- ScYRbBr<sub>6</sub> [No. 163]: r²SCAN+rVV10 site moments (Y) 0.06 μB, site moments (Sc) 0.63 μB
- MnCuNa<sub>2</sub>I<sub>6</sub> [No. 146]: r²SCAN+U+rVV10 site moments (Cu) -0.21 μB, site moments (Mn) 4.45 μB
- ScMgIn [P63/mmc]: r²SCAN site moments (Sc) 0.07 μB
- Mn2FeRh [I-4m2]: r²SCAN site moments (Fe) 3.08 μB, site moments (Rh) 0.35 μB